r2SCAN meta-GGA gives monoclinic ordered Ge$_{0.375}$Si$_{0.625}$ (space group Cm) an a-axis lattice constant of 14.17 angstrom, a b of 3.904 angstrom, a lattice constant c of 6.392 angstrom, a D$_{calc}$ of 3.391 g/cm3, an average nearest-neighbor distance of 2.363 angstrom and a β (conventional cell) of 97.01 deg.